DFT results

| formula | space group | experiment | functional | electronic permittivity by r2SCAN |
|---|---|---|---|---|
| TaSbO$_{4}$ | I4$_{1}$/amd | - | DFT-r2SCAN | 5.30 |
| MgHgCd$_{2}$Se$_{4}$ | I$\bar{4}$2m | - | DFT-r2SCAN | 6.53 |
| 2H-MoSe$_{2}$ | - | electronic permittivity 17.1 (2H, in the basal plane, infrared reflectivity) | DFT-r2SCAN | 12.89 |
| K$_{2}$CdO$_{2}$ | Pbcn | - | DFT-r2SCAN | 3.34 |
| CaGaO(BO$_{3}$) | Ccc2 | - | DFT-r2SCAN | 2.71 |
| Cu$_{2}$CdIn$_{2}$Se$_{5}$ | C222$_{1}$ | - | DFT-r2SCAN | 11.99 |
| Cd$_{4}$Te$_{3}$S | P3m1 | - | DFT-r2SCAN | 7.03 |
| SrTiO$_{3}$ | Amm2 | SrTiO3 (Pm-3m): electronic permittivity 6.1 (refractive index squared) | DFT-r2SCAN | 5.50 |
| Ag$_{2}$HgSiSe$_{3}$S | Cm | - | DFT-r2SCAN | 8.11 |
| Be$_{2}$Ge$_{2}$AsP$_{3}$ | C2 | - | DFT-r2SCAN | 9.96 |
| YAlTeO6 | P-31c | - | DFT-r2SCAN | 3.48 |
| HAsO$_{2}$ | Pna2$_{1}$ | - | DFT-r2SCAN | 3.28 |